DFT results

ZnSnSe2, ultrathin sheet
functional: PBE
remark: doubtful
effective mass of electrons: 0.17 m0

Tl5CuSe8 [P-42m, tetragonal]
functional: LDA
bulk modulus: 32 GPa